Within DFT-HSE06, the vacancy–F complex (V_O–F_O) in α-quartz SiO2 (P3221) (charge 0, spin 1/2, about C1 symmetry, nucleus: Si with 2 O at 1.65 Å and 1 Si at 2.40 Å, part of the defect and with the most spin) is found to have a Voronoi spin population of the atom of 0.598 electrons, an integrated s spin density inside the atomic PAW sphere of 0.068 electrons, a local p-channel spin population (PAW-sphere projection) of 0.187 electrons and a N_d↑ − N_d↓ in the atom's PAW sphere of 0.012 electrons.
A vacancy of P in zinc-blende InP (F-43m) (charge +2, spin 1/2, about C3v symmetry, nucleus: P with 4 In at 2.51 to 2.59 Å, 2.51 Å from the atom with the most spin, mean of 6 alike) was studied in PBEsol on HSE06 geometries (remark: this charge is never the stable one), where its Voronoi spin population of the atom equals 0.016 electrons.
Within r2SCAN on HSE06 geometries, W on Hf's site in monoclinic HfO2 (P21/c) (charge -2, spin 1, about C1 symmetry, nucleus: W with 6 O at 2.03 to 2.36 Å, part of the defect and with the most spin) (remark: this charge is never the stable one) is found to have a Voronoi spin population of the atom of 1.501 electrons.
Within DD-PBE0 on HSE06 geometries, Co replacing Si in 4H-SiC (P63mc) (4H polytype, charge 0, spin 1/2, on the hexagonal site of Si, about Cs symmetry, nucleus: Si with 4 C at 1.88 to 1.90 Å, 3.06 Å from the atom with the most spin, mean of 4 alike) (remark: may be spin-contaminated) is found to have a Voronoi spin population of the atom of 0.001 electrons.
A vacancy of O next to a vacancy of O in HfZrO4 (Pc) (polar orthorhombic phase, Hf and Zr in alternate (001) planes, charge +1, spin 1/2, on the O site with 1 Hf and 2 Zr at a mean 2.11 Å and the O site with 2 Hf and 2 Zr at a mean 2.19 Å, about C1 symmetry, nucleus: Hf with 6 O at 2.03 to 2.24 Å, 3.91 Å from the atom with the most spin) was studied in r2SCAN on HSE06 geometries, where its Voronoi spin population of the atom equals 0.179 electrons.
Within DD-PBE0 on HSE06 geometries, a substitutional Re atom in Si (charge 0, spin 1/2, about D2d symmetry, nucleus: Si with 4 Si at 2.35 to 2.36 Å, 3.86 Å from the atom with the most spin, mean of 8 alike) (remark: a mean over unlike nuclei or directions) is found to have a Voronoi spin population of the atom of 0.015 electrons.
Interstitial Pt in beta-Si3N4 (P63/m) (charge -1, spin 1/2, about C3h symmetry, nucleus: Pt with 9 N at 2.55 to 2.93 Å and 3 Si at 2.58 Å, part of the defect and with the most spin) was studied in r2SCAN on HSE06 geometries (remark: this charge is never the stable one), where its Voronoi spin population of the atom equals 0.350 electrons.
F at an interstitial site in InGaZnO4 (P2/m) (Ga and Zn ordered in rows, charge 0, spin 1/2, about Cs symmetry, nucleus: F with 2 Zn at 1.93 Å and 1 Ga at 2.03 Å, part of the defect, 2.31 Å from the atom with the most spin) was studied in DFT-HSE06, where its Voronoi spin population of the atom equals 0.027 electrons, its integrated s spin density inside the atomic PAW sphere equals 0.001 electrons and its local p-channel spin population (PAW-sphere projection) equals 0.026 electrons.
Within PBEsol on HSE06 geometries, Cu replacing Si in Si2N2O (Cmc21) (charge 0, spin 3/2, about C1 symmetry, nucleus: Si with 1 O at 1.61 Å and 3 N at 1.71 to 1.77 Å, 3.16 Å from the atom with the most spin) is found to have a Voronoi spin population of the atom of 0.010 electrons.
Within DD-PBE0 on HSE06 geometries, a Ge interstitial in Ge (at the measured lattice, charge +1, spin 1/2, about Cs symmetry, nucleus: Ge with 4 Ge at 2.44 to 2.46 Å, 3.39 Å from the atom with the most spin, mean of 2 alike) (remark: this charge is never the stable one) is found to have a Voronoi spin population of the atom of 0.017 electrons.
N replacing O in zircon-type HfSiO4 (charge 0, spin 1/2, about Cs symmetry, nucleus: Hf with 7 O at 2.10 to 2.29 Å and 1 N at 2.16 Å, 2.16 Å from the atom with the most spin) was studied in DD-PBE0 on HSE06 geometries, where its Voronoi spin population of the atom equals -0.002 electrons.
A vacancy of Ga in zinc-blende GaAs (F-43m) (charge -1, spin 1, about C3v symmetry, nucleus: Ga with 4 As at 2.45 to 2.46 Å, 4.86 Å from the atom with the most spin, mean of 3 alike) was studied in PBEsol on HSE06 geometries (remark: probably depends on the cell's size), where its Voronoi spin population of the atom equals 0.001 electrons.